| Compound | Space group | System | measured | Theory | Computed energy gap [eV] |
|---|---|---|---|---|---|
| zinc-blende SiGe | F-43m, No. 216 | at 1 GPa | Si0.5Ge0.5 (alloy, amorphous): optical gap 1.43 eV (film, hydrogenated a-Si,Ge:H, about 50 at.% Ge, magnetron sputtered, Tauc plot) | GW (G0W0 from PBEsol) | 0.96 |
| TiIn3O6 | R3, No. 146 | - | - | DFT-r2SCAN | 0.00 |
| Pb4S3Se | R-3m, No. 166 | -3% biaxial strain in the (0001) plane | - | optB88-vdW | 0.18 |
| VPt2Si3 | Pmc21, No. 26 | +1% biaxial strain in the (001) plane | - | DFT-r2SCAN | 0.00 |